Calculated properties

We ran LMBJ on monoclinic Rb2KTlI4 (P2/m, No. 10) (remark: doubtful) and found that its electron effective mass m* is 0.71 mₑ.

We ran GGA-PBEsol on monoclinic Cu3AlGa2O6 (C2/m, No. 12) and found that its electron effective mass m* is 0.53 mₑ.

We ran r²SCAN on tetragonal SrSnN2 (I-42d, No. 122) and found that its electron effective mass m* is 0.25 mₑ.

We ran r²SCAN on Ba3BeN2O (P4/mmm) and found that its electron effective mass m* is 0.53 mₑ.

We ran r²SCAN on rhombohedral La6MoSe12 (R-3, No. 148) (remark: doubtful: the gap is so narrow that the bands may be inverted) and found that its electron effective mass m* is 0.78 mₑ.

When cubic Mg4SnSiO8 (F-43m, No. 216) is calculated with HSE06, the electron effective mass m* is 0.36 mₑ.

When Zn4S2SeTe (Pm) is calculated with LDA, the electron effective mass m* is 0.13 mₑ.

When tetragonal AlB2N2P (I-4m2, No. 119) is calculated with GGA-PBEsol, the electron effective mass m* is 0.33 mₑ.

When orthorhombic BaSrAl4S4Se4 (C222, No. 21) is calculated with HSE12s (remark: doubtful), the electron effective mass m* is 0.44 mₑ.

When BaWS4 (I41/a) is calculated with GGA-PBEsol, the electron effective mass m* is 1.29 mₑ.

We ran LDA on Ga2Al2N3P (Cmm2) (remark: doubtful: the gap is so narrow that the bands may be inverted) and found that its electron effective mass m* is 0.27 mₑ.

We ran SCAN on tetragonal CsNa2BN2 (I4/mmm, No. 139) and found that its electron effective mass m* is 0.37 mₑ.

We ran GGA-PBEsol on monoclinic SrCaPb2TeSe3 (Pm, No. 6) and found that its electron effective mass m* is 0.20 mₑ.

When orthorhombic Al4P2AsSb (Amm2, No. 38) is calculated with r²SCAN+D3(BJ), the electron effective mass m* is 0.28 mₑ.

When trigonal Ba3OTe2 (P-3m1, No. 164) is calculated with WC, the electron effective mass m* is 0.40 mₑ.

We ran GGA-PBEsol on KGaS2 (I4/mcm) and found that its electron effective mass m* is 0.41 mₑ.